formula; symmetry; case; theory; remark; result
Ir; Fm-3m; cleavage fracture on a (111) plane decorated with W_Ir substitutional defects, 3.91 W per nm² or 1 per 4 primitive cells of the plane, neutral cell, cut between atomic planes 2.22 Å apart; r²SCAN; -; rigid separation energy in the large-separation limit 5.494 J/m2
Mo; Im-3m; cleavage fracture on a (100) plane decorated with Pd_Mo substitutional defects, 2.52 Pd per nm² or 1 per 4 primitive cells of the plane, neutral cell, cut between atomic planes 1.58 Å apart; r²SCAN; r2SCAN probably overstates the clean faces' magnetism; "unrelaxed E_sep (opening δ = 0.25 Å) 0.352 J/m2; unrelaxed E_sep (opening δ = 0.45 Å) 0.969 J/m2; unrelaxed E_sep (opening δ = 0.65 Å) 1.698 J/m2; unrelaxed E_sep (opening δ = 0.9 Å) 2.612 J/m2; unrelaxed E_sep (opening δ = 1.4 Å) 4.135 J/m2; unrelaxed E_sep (opening δ = 2.2 Å) 5.518 J/m2"
CoSi₂; Fm-3m; cleavage fracture on a (111) plane decorated with Fe_Co substitutional defects, fluorite-type structure, 2.05 Fe per nm² or 1 per 4 primitive cells of the plane, neutral cell, cut between atomic planes 1.53 Å apart, with Si outermost on both sides; r²SCAN; -; rigid separation energy in the large-separation limit 3.421 J/m2